Computed values

crystal & system & theory & remark & avg. cation Bader charge, cation layer no. 1 from positive polar face [e] & avg. cation Bader charge, cation layer no. 2 from positive polar face [e] & avg. cation Bader charge, cation layer no. 3 from positive polar face [e] & avg. cation Bader charge, cation layer no. 4 from positive polar face [e] & avg. cation Bader charge, cation layer no. 5 from positive polar face [e] & avg. cation Bader charge, cation layer no. 6 from positive polar face [e] \\
\hline
free-standing HfO2 slab (parent phase: polar orthorhombic Pca21, orientation: (111), cation layers: 10) & P along c, 1 F⁻ adsorbed on the P+ surface and 1 F substituting for O on the P− surface per 45 Å² & r2SCAN+rVV10 & not checked against measurements & 2.65 & 2.66 & 2.66 & 2.66 & 2.66 & 2.66 \\